Calculated properties

Compound; Theory; Remark; ΔH‡ (298 K, singlet path, vs. separated reactants) [kJ/mol]
gas-phase oxygen atom transfer (OAT) reaction of Pt(CH3)2(CO)2 with N2O forming PtO(CH3)2(CO)2 and N2; PBE0-D3(BJ)//ωB97X-D3(BJ); "the same calculation in ωB97M-V missed its lab check on activation energies; a far lower saddle may exist"; 240.9
bimolecular gas-phase exchange ZnH(C2H5) + SiH4 → ZnH2 + SiH3CH2CH3; PW6B95-D3(BJ)//ωB97X-D3(BJ); not checked against measurements; 120.8